Task: estimate the r²SCAN+rVV10 result for the reaction NH2* + H* → NH3(g) (recombinative desorption) at two neighbouring top atoms (Ga-NH2 and Ga-H) on strained H/GaN(0001) (ε_∥ = +3.0%, H-covered away from the active site) (H on three top atoms in four, 1.11 nm² cell).
Answer: ΔE_ZPE of activation -0.04 eV and change in zero-point energy on reaction to the separated products 0.01 eV

Q: What does PBE0-D3(BJ)//ωB97X-D3(BJ) give for the gas-phase dissociation MoBr(CO)4 → Mo(CO)4 + Br (remark: not checked against measurements)?
A: The bond dissociation energy at 0 K is 2.54 eV.

Task: estimate the scalar-relativistic r²SCAN result for an isolated pair of neutral He and Ge atoms (lowest electronic state found, the interaction energy over the bare nuclei's repulsion) (remark: not checked against measurements).
Answer: screening function at an interatomic distance of 2.2 Å 0.000236 and screening function at an interatomic distance of 2.4 Å 0.000112

Task: estimate the PBEsol result for Al0.75Sc0.25N (wurtzite), Ga content 16.7% of cation sites ((0001) film at 0% biaxial strain, one quasi-random Al28Sc12Ga8N48 cell, single domain) (remark: not checked against measurements).
Answer: piezoelectric stress constant e33 2.09 C/m2, piezoelectric stress constant e31 -0.69 C/m2, piezoelectric stress constant e15 -0.29 C/m2 and effective thin-film piezoelectric coefficient e31,f -1.77 C/m2

Q: What does rev-vdW-DF2 give for the reaction Ti(CH3CH(CH3)O)4* → Ti(CH3CH(CH3)O)3(CH3C(CH3)O)* + H* on Al-terminated Al3Ti(110) precovered with 5.9 CH3 per nm² (1.87 nm² cell) (remark: this method missed its lab check on clean surfaces' barriers; an adsorbed state may be short-lived; the barrier may be too low, as DFT didn't follow the whole path)?
A: The activation barrier relative to the adsorbed reactant is 1.65 eV.

Q: What does RPBE ΔSCF on r²SCAN+rVV10 geometries give for a Ru atom (bonded to 7 C, and to 2 Al of the surface) of intact adsorbed tricarbonyl(1,3-cyclohexadiene)ruthenium on bare, unpassivated (110) RuAl (coverage 1.00 per nm²) (remark: not checked against measurements; less sure for a transition metal in a compound)?
A: The core-level Ru 3d5/2 binding-energy shift (relative to Ru bonded to 7 C in gaseous Ru(chd)(CO)3, after adding the adsorbate-free surface's work function) is -2.36 eV.

Q: What does r2SCAN give for polar orthorhombic (Pca21) Hf0.5Zr0.5O2 ((001) film at 0% biaxial strain, one quasi-random Hf16Zr16O64 cell, uniform polarization reversal with oxygen crossing the cation planes, through Pbcm) (remark: the same calculation in r2SCAN+rVV10 missed its lab check; real films switch at far lower fields)?
A: The ideal coercive field from the steepest point of the switching energy profile, forward is 16.7 MV/cm and the backward-switching intrinsic E_c, from the steepest gradient of the energy–polarization path is 16.7 MV/cm.

Q: What does r2SCAN give for an In atom (bonded to 6 O; 3.48 Å from the defect) at an O vacancy (charge +2; the missing O was bonded to 4 In; nearest metals In at 2.4 Å, In at 2.4 Å, In at 2.5 Å, In at 2.7 Å and Zn at 3.0 Å) in a-In-Zn-O (cation ratio In:Zn = 1:2) (remark: not checked against measurements; a learned potential made the glass; the structure isn't a minimum in HSE06; without the cell's charged background, about 0.2 eV higher per unit of positive charge; with the core hole its sign may differ)?
A: The In 1s BE shift (initial state only) vs. mean In BE of the defect-free film is -0.11 eV and the initial-state In 1s core-level binding energy shift relative to the same atom in the defect-free structure is -0.10 eV.

Q: What does r²SCAN+rVV10 give for BuSH adsorbed on Si(100)-(2×1), with one H on each dimer atom (coverage 0.85 per nm², intact)?
A: The adsorbate net charge from Bader analysis is 0.00 e and the adsorbate-induced shift of the vacuum level is -0.31 eV.

Task: estimate the LAK on r²SCAN geometries result for an O atom (bonded to 3 Ga and 1 Zn; 3.11 Å from the defect) at an O vacancy holding one H (charge -1; as H on metal; the missing O was bonded to 1 In and 2 Ga; nearest metals Ga at 1.7 Å, In at 1.8 Å, Ga at 2.3 Å, Ga at 3.2 Å and Ga at 3.3 Å) in amorphous In-Ga-Zn oxide (In:Ga:Zn = 1:4:1) (remark: such values missed their lab check; a learned potential made the glass; metals trap two of the electrons, and in HSE06 such forms are almost never as stable as charge +1).
Answer: NQCC C_Q for ¹⁷O 2.31 MHz

Task: estimate the PBE0-D3(BJ) result for the gas-phase reaction [ZnMe(OtBu)]2 → 2 ZnMe(OtBu) (remark: not checked against measurements).
Answer: 298 K dissociation enthalpy 154.4 kJ/mol and reaction entropy at 298 K and 1 bar 192 J/(mol K)

Q: What does LAK on r²SCAN geometries give for an O atom (bonded to 3 In; 3.67 Å from the defect) at an O vacancy (charge +2; the missing O was bonded to 2 In and 1 Ga; nearest metals Ga at 2.4 Å, In at 2.5 Å, In at 2.5 Å, Ga at 3.0 Å and Zn at 3.1 Å) in amorphous InGaZnO4 (a-InGaZnO4) (remark: such values missed their lab check; a learned potential made the glass)?
A: The NQCC C_Q for ¹⁷O is 3.92 MHz.

Task: estimate the ωB97M-V/C-PCM//B3LYP-D4 result for Si-O bond breaking by HF2⁻(aq) in SiO2 modeled as a Si(OSiH3)3-OSiH3 cluster (3 further explicit waters, etchant at 1 mol/L, associative path) (remark: this method missed its lab check).
Answer: complexation free energy at 25 °C (reactant complex minus separated reactants) 42.1 kJ/mol, G(TS1) − G(separated reactants) for Si–F formation at 25 °C 59.4 kJ/mol, relative Gibbs energy of intermediate 1 (adduct, 25 °C, separated reactants = 0) 39.3 kJ/mol, ΔG of the second intermediate vs. separated reactants (adduct, 25 °C) 48.2 kJ/mol, Gibbs free energy change from the isolated reactants to transition state 3 (silicon–oxygen bond scission) at 25 °C 64.4 kJ/mol and Gibbs energy ΔG of the post-reactive complex relative to the reactants at infinite separation (25 °C) 21.1 kJ/mol

Q: What does r²SCAN+rVV10 give for a C atom (in C14H17Ru; bonded to 2 H and 2 C; one of 2 alike) of the adsorbed product of the step Ru(EtCp)2 → C14H17Ru* + H* (Ru(EtCp)2 dissociates at a C-H bond of an ethyl's CH3) on Ru(0001) with one hcp-bound O atom per four top-layer Ru atoms (2×2 periodicity) (coverage 0.99 per nm²) (remark: the product may have lower forms)?
A: The bonded C–H distance is 1.10 Å, the shortest C–C bond length is 1.50 Å, the largest bonded C–C distance is 1.52 Å and the vertical distance above the highest heavy atom of the adsorbate-free surface is 2.7 Å.

Q: What does ωB97X-D3(BJ) give for the gas-phase reaction MoOF4 + Si(OH)2(OSiH3)2 → MoO(OSi(OH)(OSiH3)2)F3 + HF (second reactant: a molecular model of a geminal silanol; surface modeled: silica)?
A: The new H–F bond length in the second product is 0.93 Å and the Mayer bond order of the new H-F bond in the second product is 0.97.

Q: What does PBEsol (partly with r²SCAN force constants) + T-matrix and Boltzmann transport give for the N vacancy in beta-Si3N4 (2c (on the threefold axis) N site, charge +1, no free-carrier scattering, 1e20 defects/cm³, averaged over directions) (remark: the same calculation in r2SCAN missed its lab check on dopants that give free carriers; the defect's scattering is probably a little low; this method makes the pure crystal's conductivity far too high; a lower structure may have been missed; this charge state may not be the stable one)?
A: The k_L (T = 200 K) is 127 W/(m·K), the k_L (T = 400 K) is 67.8 W/(m·K) and the k_L (T = 600 K) is 46.8 W/(m·K).

Task: estimate the CCSD(T)//ωB97X-D3(BJ) result for gaseous PtO2 (name: platinum dioxide) (remark: not checked against measurements).
Answer: vertical ionization potential 11.96 eV, EA (vertical) 2.20 eV, EA_ad 2.55 eV and vertical electron detachment energy of the anion 3.17 eV

Q: What does CCSD(T)//ωB97X-D3(BJ) give for the SiBrI2 + H channel of gas-phase SiHBrI2 dissociation (remark: not checked against measurements)?
A: The bond dissociation energy at 0 K is 3.61 eV.

Q: What does r2SCAN give for C solute occupying an interstitial site at a Σ75 (3 -4 0)/(2 -11 10) asymmetric boundary in bcc Mo, θ = 52.2° (site ranked 42 of 140 from the most stable by a learned potential, 0.67 solute atoms per nm²) (remark: not checked against measurements)?
A: The segregation energy relative to the most stable bulk Mo site (negative = bound) is -1.46 eV.

Q: What does ωB97M(2) with measured sublimation enthalpies give for the reaction RhCl(CO)2(g) → Rh(s) + 1/2 Cl2(g) + 2 CO(g) (remark: the same calculation in ωB97M-V missed its lab check)?
A: The ΔH_rxn(298 K) is 0.73 eV.

Task: estimate the r²SCAN-D4/SMD//B3LYP-D4 result for the aqueous-phase reaction of H2O with Si(SiH3)2(OH)-SiH3 (Si cluster model) that breaks the Si-Si bond (3 further explicit waters, in pure water, associative path) (remark: this method missed its lab check; the change with temperature is unreliable).
Answer: decadic logarithm of the Eyring–Polanyi rate per bond in s⁻¹ at 80 °C in neat water -3.4 and decadic logarithm of the Eyring–Polanyi rate per bond in s⁻¹ at 160 °C in neat water -1.9

Q: What does LDA give for the perovskite modification of SrTiO3 ((001) film clamped to the lattice of SrVO3, space group I4cm, pseudocubic axes a ≤ b) (remark: the same calculation in PBEsol on the r2SCAN+rVV10 structure missed its lab check)?
A: The high-frequency dielectric constant along a is 6.31, the relative permittivity at optical frequencies for E ∥ b is 6.31 and the optical permittivity ε_∞ along c is 5.98.

Q: What does optB88-vdW//r²SCAN+rVV10 give for the reaction MoCl5 → MoCl4* + Cl* on amorphous SiO2 with a surface F density of 4.1 nm⁻² (1.45 nm² cell) (remark: r2SCAN+rVV10 missed its lab check on barriers; one patch of a glass that a learned potential made; the slab has a lower form)?
A: The E_TS − E_IS, with the adsorbed state as initial state (IS) is 2.69 eV and the transition-state energy relative to the separated reactants is 1.85 eV.

Task: estimate the r²SCAN-D4//ωB97X-D3(BJ) result for the pyridine-loss channel leading to GaH3⁻ in gas-phase DEA to GaH3·py (py: pyridine) (remark: not checked against measurements).
Answer: 0 K thermochemical threshold energy 0.56 eV

Q: What does B2GP-PLYP-D3(BJ)//ωB97X-D3(BJ) give for the F⁻ + CFBrCF⁺ (rearranged) ion-pair channel of gas-phase C2F3Br under electron impact (parent molecule: bromotrifluoroethylene) (remark: not checked against measurements; a ground state's spin is unsure)?
A: The 0 K thermochemical threshold energy is 11.48 eV.

Task: estimate the HSE06 on r²SCAN geometries result for an In atom (neighbours O at 2.14, 2.16, 2.18, 2.20 and 2.25 Å; nearest metal Ga at 2.96 Å; 2.13 Å from the defect) with the most spin in its sphere at an O vacancy (charge +1; the missing O was bonded to 1 In and 2 Ga; nearest metals Ga at 2.1 Å, In at 2.1 Å, Ga at 2.6 Å, Ga at 2.9 Å and Ga at 3.4 Å) in a-In-Ga-O (cation ratio In:Ga = 1:5) (remark: a learned potential made the glass; it may ionize in a larger cell; this form is never the stable one in HSE06).
Answer: spin-up minus spin-down s-electron count in the atomic PAW sphere 0.111 electrons, atomic p spin population (PAW sphere) 0.040 electrons and d contribution to the atomic spin moment inside the PAW sphere 0.006 electrons

Task: estimate the B2GP-PLYP-D3(BJ)//ωB97X-D3(BJ) result for gaseous YCl2(SMe) (name: dichloro(methanethiolato)yttrium) (remark: not checked against measurements).
Answer: vertical ionization potential 9.32 eV, adiabatic ionization energy (AIE) 8.63 eV, EA (vertical) 1.19 eV, EA_ad 1.34 eV and vertical electron detachment energy of the anion 1.49 eV

Q: What does DLPNO-CCSD(T)/CBS//B3LYP-D4 plus ωB97M-V/SMD solvation give for the aqueous reaction SiH(OH)2-NHSiH3 + OH⁻ (Si–N scission, SiN_x cluster model) (3 further explicit waters, etchant at 1 mol/L, associative path) (remark: this method missed its lab check; ωB97M-V's Si-N barriers are far below those from measured etch rates)?
A: The overall free-energy barrier ΔG‡ (25 °C, largest climb from the reactants or any earlier minimum) is 52.8 kJ/mol and the base-10 logarithm of the per-bond Eyring rate in s⁻¹ at 25 °C and an etchant concentration of 1 mol L⁻¹ is 3.5.

Q: What does r2SCAN give for F_i in a-In-Ga-O (In:Ga = 1:2) (Fermi level at the conduction band minimum, against ½F2) (remark: a learned potential made the glass; not checked against measurements)?
A: The root-mean-square deviation of the formation energy from its site average, charge -1 is 0.28 eV.

Q: What does r2SCAN give for Si-doped m-ZrO2 (P21/c), 6.25 cat% Si (stress-free, one quasi-random Zr30Si2O64 cell) (remark: not checked against measurements)?
A: The one third of the trace of the optical dielectric tensor is 4.73.

Task: estimate the r²SCAN-D4//PBE0-D3(BJ) result for the gas-phase reaction P(NEtMe)3 → PH(NEtMe)2 + MeN=CHMe (remark: not checked against measurements).
Answer: molar enthalpy of reaction, Δ_rH_m, at 298 K 90.7 kJ/mol

Task: estimate the r²SCAN ΔSCF on r²SCAN+rVV10 geometries result for a surface Cu atom (bonded to 9 Cu, and to Si and I of the adsorbate; 0.1 Å above the adsorbate-free surface's top heavy atom; one of 2 alike) beside intact adsorbed SiH2I2 on adsorbate-free Cu (111) facet (coverage 1.14 per nm²) (remark: its lab check passed, but had no case like this; partly dissociated, with a bond stretched by over 18%; at best metastable, as a reacted form is lower).
Answer: Cu 2p3/2 BE (vs. E_F, one-point calibration to experiment) 933.11 eV, Cu 2p3/2 CLS relative to the substrate component 0.30 eV, ΔBE_initial(Cu 2p3/2) vs. substrate peak 0.29 eV and Cu 2p3/2 final-state shift vs. the substrate line 0.01 eV